compound & symmetry & system & theory & remark & result \\
\hline
elemental ruthenium (Ru) & #194 & substrate-free layer, 1.71 nm thick, parallel to the (0001) plane, 8-atomic-layer slab, ordered F adsorption on the top side at a coverage of 7.9 × 10¹⁴ atoms/cm² & RPBE on rescaled r²SCAN geometries & not checked against measurements & E_ads per F atom (vs. ½ F2, negative = exothermic, ZPE excluded) -2.68 eV \\
the gas-phase dissociative ionization e⁻ + Se(vinyl)2 → Se(vinyl) + C2H3⁺ + 2 e⁻ & - & - & PBE0-D3(BJ)//ωB97X-D3(BJ) & not checked against measurements & thermochemical threshold at 0 K 11.69 eV \\
reaction Ru(CH3C(O)CC(CH3)O)(acac)2* → Ru(acac)2* + CH3C(O)CC(CH3)O* on Ru/Si-terminated CsCl-type RuSi(110) & - & acac: acetylacetonate & harmonic transition-state theory on r²SCAN+rVV10//rev-vdW-DF2 & the same calculation in rev-vdW-DF2 missed its lab check on barriers & log10(k1/s⁻¹), forward step, T = 200 °C 8.6; log10(k1/s⁻¹), forward step, T = 300 °C 9.3; log10(k1/s⁻¹), forward step, T = 400 °C 9.8; log₁₀(k_−1/s⁻¹), reverse step, per site with θ = 1 for each reacting adsorbate, T = 300 °C 6.8 \\
aqueous species Pd(C3H4N2)(OH)(H2O)2⁺ & - & square planar, singlet, ligand bound by 1 ring N, protonated at ring N; ligand, in any protonation state: imidazole & ωB97M-V/SMD//B3LYP-D4 with no outer waters & - & Pd-N(ring) bond order (Wiberg) 0.45; palladium–hydroxo Wiberg bond order (WBO) 0.55; Wiberg bond index for Pd–O(aqua) 0.23 \\
t-Hf0.5Zr0.5O2 (112) slab in vacuum (P42/nmc, 8 cation layers) & - & orientation given in the axes of a 3.6 × 3.6 × 5.2 Å cell, Hf planes alternating with Zr planes, 5 H2O per surface, in-plane cell area 37 Å² & r²SCAN on r²SCAN+rVV10 geometries & not checked against measurements; the film left that phase as it relaxed, and what it became depends on the search & surface excess energy per unit area relative to the parent crystal and gaseous H2O at 0 K, averaged over both sides -1.105 J m⁻²; ΔE vs. bulk m-phase (P21/c) and free H2O at 0 K -202.1 meV per cation \\
Al2B2Ru3 & #65 & r²SCAN geometry, c < a < b setting & LAK & - & mean Fermi velocity vF 5.02 ×10⁵ m/s \\
a Ga dangling bond (backed by two As and one O) near the interface of Al2O3 on cation-terminated In0.5Ga0.5As(001) & - & 0.5 Å into the In0.5Ga0.5As from interface 2, the lower cation-terminated (001) face of In0.5Ga0.5As against Al2O3, total charge 0, reaction: Ga• + HCl → Ga-Cl + H & r²SCAN+rVV10 & one path at one site in one model; the dangling bond's spin starts on another atom; the released atom ends up bonded, not free; the products have a lower arrangement; not checked against measurements & reverse barrier 1.15 eV; reaction energy (negative = exothermic) -1.09 eV \\
the reaction SiClN(C(CH3)(NCH3))(CH3)* → SiN(C(CH3)(NCH3))(CH3)* + Cl* on Si-terminated NiSi2(111) & - & - & optB88-vdW//rev-vdW-DF2 & not checked against measurements & ΔE_rxn (species adsorbed separately) -0.06 eV \\